Computed values

1. hydroxylated α-cristobalite SiO2(101) (single silanols, 4.9 OH/nm²), band of the C-C stretch of CH2 bonded to two C (mixed with the bend of CH bonded to two C and Ir; 2 modes per cell) at the reacting site after the step O-H* + Ir(MeCp)(chd) → O-Ir(chd)* + MeCpH (chd = 1,3-cyclohexadiene), 1.6 nm² cell: DFT (PBEsol) (remark: not checked against measurements; the product may have lower forms) IR intensity per cell with the field normal to the surface 14 km/mol